First-principles data

β-Ga2O3 (C2/m) with Sb on 2.5% of the Ga sites (9.5×10²⁰ cm⁻³), periodic array of neutral dopants, site beside 6 O, at the undoped r2SCAN lattice, site symmetry m, no spin-orbit coupling / HSE06 on r2SCAN geometries (remark: not checked against measurements) / theoretical mean energy of the in-gap dopant band (VBM = 0) 2.67 eV / theoretical onset of the in-gap impurity band (VBM set to zero) 2.53 eV / theoretical upper limit of the impurity-induced band of gap states above the valence band maximum (VBM) 2.69 eV / fractional occupation of the impurity band in the band gap 100 % / fraction of the in-gap impurity band localized on Sb 36 % / contribution of the atoms neighboring Sb to the in-gap impurity band 52 %